{"formula": "K2Li2PbO4", "sg": "C2/m", "xc": "TASK", "electron effective mass [m0]": 0.72}
{"formula": "Cd2Hg3S3Se2", "sg": "Imm2", "case": "-2.4% biaxial strain in the (001) plane", "xc": "PET-OMat-S (machine-learned potential)", "minimum optical phonon frequency ω_min at the Γ point (imaginary modes negative) [cm^-1]": 20.68}
{"formula": "Ga2 Hf1 Mg1", "sg": "No. 123", "xc": "DFT-PBEsol", "electronic density of states near the Fermi level (within about 0.2 eV) [states/eV per atom]": 0.344, "average band velocity magnitude at EF [10⁵ m/s]": 7.159, "Voigt–Reuss–Hill shear modulus [GPa]": 61.10, "Young's modulus (Voigt–Reuss–Hill average) [GPa]": 150.7, "C11 [GPa]": 161.1, "C12 [GPa]": 47.27}
{"formula": "Ac2 H4 S1", "sg": "No. 166", "xc": "DFT-PBEsol", "electron effective mass [m0]": 0.58}
{"formula": "1T-titanium ditelluride", "case": "uniaxially strained by +0.5% along [1-100]", "xc": "DFT (LDA)", "minimum optical phonon frequency ω_min at the Γ point (imaginary modes negative) [cm^-1]": 103.4}
{"formula": "Ni3In", "sg": "P63/mmc", "case": "+1.5% biaxial strain in the (11-20) plane", "xc": "PBEsol+DMFT", "maximum PM-phase persistent d-shell moment [μ_B]": 0.197, "largest instantaneous d-electron local moment [μ_B]": 1.006, "quasiparticle mass enhancement": 1.903}
{"formula": "KAuCl2", "sg": "R-3m", "xc": "DFT-PBEsol", "static dielectric constant": 4}
{"formula": "In1 S2 Sc1", "sg": "No. 194", "xc": "DFT-PBEsol", "remark": "doubtful", "static dielectric constant": 42}
{"formula": "Al3 As2 Ga1 P1 Sb1", "sg": "No. 6", "case": "-1% (001) biaxial strain", "xc": "GFN1-xTB (tight binding)", "energy difference ΔE with respect to the unstrained lattice [meV atom⁻¹]": 1.865, "⟨σ∥⟩ (tension positive) [GPa]": -1.316}
{"formula": "Cu1 Ni1 Sc1 Zn1", "sg": "No. 216", "xc": "DFT-PBEsol", "bulk modulus K [GPa]": 127}
{"formula": "Pt5 Se6 Te4", "sg": "No. 156", "xc": "DFT (LDA)", "calculated E_gap [eV]": 0.0}
{"formula": "K2 S3 Se1 Tl2", "sg": "No. 42", "xc": "DFT-r2SCAN", "volume per atom [Å³/atom]": 27}
{"formula": "Co4 Ge1 Si1", "sg": "No. 74", "xc": "DFT-HSE06", "magnetic moment per atom [μ_B/atom]": 1.2}
{"formula": "In3AlP4", "sg": "P3m1", "xc": "SCAN+rVV10", "volume per atom [Å³/atom]": 24}
{"formula": "CdGa2O4 (cadmium gallate)", "sg": "No. 111", "case": "-1.2% (001) biaxial strain", "xc": "r²SCAN+D4", "static dielectric constant": 8}
{"formula": "FeSi-type ruthenium monosilicide", "sg": "No. 198", "case": "uniaxially strained by +3% along [001], zero transverse strain", "xc": "DFT-PBEsol", "minimum optical phonon frequency ω_min at the Γ point (imaginary modes negative) [cm^-1]": 157.4}
{"formula": "Cu3 Se3 Te1 V1", "sg": "No. 160", "xc": "DFT-PBEsol", "remark": "without LO-TO splitting", "highest Γ-point phonon frequency [cm^-1]": 343}
{"formula": "Cu2 F6 Te1", "sg": "No. 162", "xc": "SevenNet-l3i5+D3(BJ) (machine-learned potential)", "volume per atom [Å³/atom]": 14}
{"formula": "Cd1 Hg1 Se1 Te3 Zn2", "sg": "No. 8", "xc": "PET-OMat-S (machine-learned potential)", "volume per atom [Å³/atom]": 31}
{"formula": "As2 Ba1 Ga2 O7", "sg": "No. 155", "xc": "r²SCAN+D3(BJ)-ATM", "remark": "doubtful: it includes the strain energy of another functional's geometry", "E_form [eV atom⁻¹]": -2.0}
{"formula": "Ge1 Nb1 Rh1", "sg": "No. 216", "xc": "WC", "remark": "doubtful: it includes the strain energy of another functional's geometry", "E_form [eV atom⁻¹]": -0.6}
{"formula": "L12 MnNi3", "sg": "Pm-3m", "case": "+0.8% biaxial strain in the (001) plane", "xc": "rSCAN", "calculated E_gap [eV]": 0.0, "experiment": "unstrained MnNi3 (ordered fcc, Pm-3m): band gap = 0 eV (metallic, no gap)"}
{"formula": "HfZrLi2", "sg": "P4mm", "xc": "MACE-MPA-0 (machine-learned potential)", "bulk modulus K [GPa]": 33}
{"formula": "BeHgSn2As4", "sg": "I-4", "xc": "PET-OMat-S+D3(BJ) (machine-learned potential)", "remark": "without LO-TO splitting", "highest Γ-point phonon frequency [cm^-1]": 499}